With r2SCAN shifted to the HSE06 gap, we obtain for CaY2PdO6 (P21/c) an E_onset (direct absorption, α = 1/μm) of 3.69 eV, a calculated absorption onset relative to the band gap of 0.16 eV, an E_onset (direct absorption, α = 10/μm) of 3.96 eV, an α at 589 nm (direct transitions only) of 0.00 per μm and a η_max of an ideal 0.5 μm thick solar cell (direct transitions only) of 0.6 %. With r2SCAN shifted to the HSE06 gap, we obtain for KGeO(PO4) (Pna21) an E_onset (direct absorption, α = 1/μm) of 6.23 eV, a calculated absorption onset relative to the band gap of 0.58 eV, an E_onset (direct absorption, α = 10/μm) of 7.17 eV, an α at 589 nm (direct transitions only) of 0.00 per μm and a η_max of an ideal 0.5 μm thick solar cell (direct transitions only) of 0.0 %.